Simulation summary

According to DFT (PBEsol), C substituting for N (site 4 of 4) in α-Si3N4 (P31c) (1 in 16) has an energy of substitution of 4.02 eV.
At the SevenNet-l3i5 (machine-learned potential) level, Ga2In4PAs5 (Cm, #8) shows a Debye temperature from elastic constants of 249.0 K.
According to DFT (PBE), SnRuBa2O6 (Fm-3m, #225) (remark: doubtful) has a density of electronic states g(E) within roughly 0.4 eV on either side of the Fermi level of 0.376 states/eV per atom and a spin polarization ratio near the Fermi energy of -68.97 %.
According to PBE0, a neutral native As interstitial in Ga2AsSb (P3m1, #156) (36-atom cell) has a theoretical largest eigenvalue gap in the neighborhood of the Fermi level of 0.939 eV and a theoretical HOMO-LUMO gap of 0.939 eV. As measured, undoped GaAs0.5Sb0.5 (alloy, F-43m) has a band gap of 0.81 eV.
At the MS2 level, the (11-20) HgCdSeTe surface (R3m, #160) (6.7 Å film) shows an EA of 4.23 eV.
According to MS2, Ag on the Cd site in Zn2CdMgO4 (Amm2, #38) (1 in 4) (remark: doubtful: it includes the strain energy of another functional's geometry) has an energy of substitution of 2.48 eV.
At the AM05 level, the (100) Co2CSe surface (Pmn21, #31) (4.2 Å film) shows a work function φ of 4.80 eV.
According to PBE+D3(BJ), a neutral P monovacancy in chalcopyrite-type ZnGeP2 (32-atom cell) (remark: doubtful: the moment doesn't fit the electron count, so bands are partly filled on this k-mesh) has a total spin magnetic moment of the cell of 0.743 Bohr magnetons and a maximum local spin moment of 0.078 Bohr magnetons.